Simulation summary

gas-phase dissociative electron attachment e⁻ + Ta(NtBu)(NMe2) → Ta(NMe2)⁻ + NtBu
functional: B2GP-PLYP-D3(BJ)//ωB97X-D3(BJ)
remark: not checked against measurements
thermochemical threshold energy at 0 K: 6.20 eV

amorphous SiO2 with 4.1 OH per nm², Cl atom (bonded to In; accepting an H bond from O) of intact adsorbed InCl3, coverage 0.69 per nm²
functional: PBEsol ΔSCF on r²SCAN+rVV10 geometries
remark: not checked against measurements; one small patch, and a learned potential made the glass; the surface is metastable, as it has a lower form
core-level Cl 2p3/2 binding-energy shift (relative to Cl bonded to In in gaseous InCl3): -1.00 eV

bare Mo(110) surface, reaction MoCl5 → MoCl4* + Cl* at a full inhibitor layer of pinacolborane (bound by HBpin → BC6H12O2* + ½ H2; 2.6 per nm²), 1.54 nm² cell
functional: r²SCAN+rVV10
remark: an unconfirmed saddle
reacting Mo-Cl distance at the transition state (shorter of two): 2.57 Å
reacting Mo-Cl distance at the transition state (longer of two): 3.93 Å

amorphous InGaZnO4 (cooled at 270 K/ps), O atom (bonded to 1 In and 2 Ga at 1.86 to 2.09 Å), defect-free, quenched sample 3
functional: r²SCAN with semicore states
remark: such values missed their lab check; a learned potential made the glass
quadrupole coupling C_Q of ¹⁷O: 5.64 MHz

shorted MIM capacitor with a wurtzite Al0.67Sc0.33N(0001) dielectric and Pt(111) electrodes, 8 cation planes thick, ordered alloy with zigzag chains of the rarer cation, fcc Pt strained to fit the film, abrupt single-domain model, with 1/3 N added for each outermost cation at its top interface, polarized away from the top interface
functional: r²SCAN+rVV10
remark: not checked against measurements
out-of-plane zero-field polarization of the structure in the film's middle (counted from the layered hexagonal structure): 105.8 μC/cm²
electric displacement field in the film's middle: 105.4 μC/cm²
out-of-plane strain in the film's middle (relative to the bulk at the same in-plane lattice): 0.0 %
mean out-of-plane polar cation-anion offset in the bulk: 0.50 Å

substitutional Sb on one Si site 1.9 Å below the Si-terminated TaSi2(10-12) surface
functional: BEEF-vdW on rescaled rev-vdW-DF2 geometries
remark: the same calculation in rev-vdW-DF2 missed its lab check on pure metals
substitution energy (Sb taken from gaseous SbH3 minus 3/2 H2, Si returned to solid Si): 0.34 eV
segregation energy (from the like site 4.2 Å deep, negative if this site is favored): -0.13 eV

sinoite (Si2N2O), V(Si)–O(N) center, charge 0, spin 1/2, about C1 symmetry, nucleus: Si with 1 O at 1.62 Å and 3 N at 1.70 to 1.89 Å, 3.08 Å from the atom with the most spin
functional: r²SCAN on HSE06 geometries
remark: the isotropic part lacks core polarization
isotropic ²⁹Si hyperfine coupling a: -28.6 MHz
axial ²⁹Si hyperfine coupling b (A∥ = a + 2b): -3.48 MHz

gas-phase dissociation InH3(NCMe) → InH3 + MeCN, NCMe: acetonitrile
functional: r²SCAN-D4//ωB97X-D3(BJ)
remark: not checked against measurements
bond dissociation energy at 0 K: 0.57 eV

WSi2 (tungsten silicide) (space group I4/mmm), Ta dissolved, rich limits set by the pure elements or spontaneous vacancies, ignoring other compounds
functional: r²SCAN
remark: not checked against measurements; may not be converged with the cell's size; this route is in doubt
equilibrium activation energy of diffusion as an interstitial, from its most stable site (W-rich): 10.28 eV
equilibrium activation energy of diffusion as an interstitial, from its most stable site (Si-rich): 11.21 eV

V–Se pair (neutral atoms, isolated), lowest electronic state found, head-on collision, by centre-of-mass energy
functional: scalar-relativistic CCSD(T)
remark: not checked against measurements; less sure, as one determinant describes the pair poorly
distance of closest approach (at 30 eV): 1.287 Å

the gas-phase dissociative electron attachment e⁻ + MoCpH(CO)3 → MoCp(CO)3⁻ + H
functional: PBE0-D3(BJ)//ωB97X-D3(BJ)
remark: not checked against measurements
thermochemical threshold energy at 0 K: 0.28 eV

H–Ca pair (neutral atoms, isolated), lowest electronic state found, relative to the separate atoms
functional: scalar-relativistic ωB97M-V
remark: not checked against measurements
interaction energy (0.25 Å apart): 351.4 eV
interaction energy (0.3 Å apart): 247.8 eV
interaction energy (0.35 Å apart): 178.4 eV
interaction energy (0.4 Å apart): 130.2 eV
interaction energy (0.45 Å apart): 96.27 eV
interaction energy (0.5 Å apart): 72.15 eV

gaseous NiCl2(cod), name: dichloro(1,5-cyclooctadiene)nickel
functional: ωB97M-V//ωB97X-D3(BJ)
remark: not checked against measurements
vertical ionization energy: 9.32 eV
vertical electron affinity: 1.85 eV
adiabatic electron affinity: 2.23 eV

NiCl2(10-14), reaction Ni* + 2 Cl* + H(Me2amd)(g) → Ni vacancy + NiCl(Me2amd)(g) + HCl(g) (Me2amd = N,N'-dimethylacetamidinate) at a top Ni atom (originally bonded to 5 Cl), 1.44 nm² cell
functional: RPBE//r²SCAN+rVV10
remark: r2SCAN+rVV10 missed its lab check on which materials etch
overall reaction energy per atom removed: 1.62 eV

RuSi (ruthenium silicide) (space group Pm-3m), free-standing (111) slab, 1.09 nm thick,, 13 atomic layers, both faces Si-terminated, 300 K, current along [10-1]
functional: PBEsol + non-self-consistent spin-orbit coupling on rescaled r²SCAN geometries
remark: not checked against measurements
ballistic conductance per width: 6.73 G₀/nm
ballistic conductance per cross-sectional area: 0.477 ×10¹⁵ S/m²
ratio to the bulk's ballistic conductance per area: 1.11
ratio to the bulk's conductivity (at the same constant relaxation time): 0.818

gas-phase dissociative electron attachment e⁻ + MoO(OMe)2 → MoO(OMe) + OCH3⁻
functional: PBE0-D3(BJ)//ωB97X-D3(BJ)
remark: not checked against measurements; a ground state's spin is unsure
thermochemical threshold energy at 0 K: 2.19 eV

He–Re pair (neutral atoms, isolated), lowest electronic state found, positive if the Re end is positive
functional: scalar-relativistic r²SCAN
dipole moment (0.35 Å apart): 0.13 D
dipole moment (0.4 Å apart): 0.19 D
dipole moment (0.45 Å apart): 0.23 D
dipole moment (0.5 Å apart): 0.78 D
dipole moment (0.6 Å apart): 1.02 D
dipole moment (0.7 Å apart): 1.15 D

amorphous Hf0.5Zr0.5O2 on an amorphous SiO2 substrate, O atom (bonded to 3 Zr at 2.04 to 2.12 Å; 1.6 Å into the amorphous Hf0.5Zr0.5O2 from the interface) in a stack
functional: HSE06 ΔSCF
remark: atoms' shifts narrowly missed their lab check; one small model of the interface
core-level O 1s binding-energy shift (relative to the mean line inside the amorphous Hf0.5Zr0.5O2): 0.49 eV

gaseous Ta(CF3)F4, name: tetrafluoro(trifluoromethyl)tantalum
functional: ωB97M-V//ωB97X-D3(BJ)
Ta 5d share of the extra electron's orbital in the relaxed anion: 66 %
F 2p share of the extra electron's orbital in the relaxed anion: 14 %
Ta 6s share of the extra electron's orbital in the relaxed anion: 12 %
share of the extra electron's orbital in the relaxed anion that lies outside the free atoms' occupied shells: 6 %
root-mean-square radius of the extra electron's orbital in the relaxed anion: 1.5 Å

CN on Si-terminated Mo3Si(110)
functional: optB88-vdW//rev-vdW-DF2
remark: the same calculation in rev-vdW-DF2 missed its lab check
formation energy (against CH4(g), NH3(g) and H2(g)): 2.47 eV

monoclinic HfO2, Mg(Hf) defect, charge -2, atom: O with 2 Hf at 1.99 to 2.07 Å and 1 Mg at 2.07 Å, 2.1 Å from the defect
functional: r²SCAN ΔSCF
remark: such values missed their lab check
core-level O 1s binding-energy shift (relative to the same site in the perfect crystal): -0.97 eV
core-level O 1s binding-energy shift (relative to the mean over O's sites in the perfect crystal): -1.22 eV
initial-state part of the O 1s shift (relative to the same site in the perfect crystal): -1.01 eV
final-state (screening) part of the O 1s shift (relative to the same site in the perfect crystal): 0.04 eV

K–W pair (neutral atoms, isolated), lowest electronic state found
functional: scalar-relativistic r²SCAN
highest occupied orbital energy (0.7 Å apart): -5.67 eV
highest occupied orbital energy (0.8 Å apart): -4.96 eV
highest occupied orbital energy (0.9 Å apart): -4.87 eV
highest occupied orbital energy (1 Å apart): -4.67 eV
highest occupied orbital energy (1.1 Å apart): -4.36 eV
highest occupied orbital energy (1.2 Å apart): -4.40 eV

H2S adsorbed on Ge(111), with one Cl on each top Ge atom, coverage 0.80 per nm², intact
functional: r²SCAN+rVV10
remark: not checked against measurements
adsorption energy (negative if bound): -0.15 eV

Cl in place of one Ti atom 4.0 Å below the Al-terminated Al3Ti(110) surface, Cl relaxes off the site
functional: rev-vdW-DF2
remark: this method missed its lab check on pure metals
substitution energy (Cl taken from gaseous HCl minus ½ H2, Ti returned to solid Ti): 2.80 eV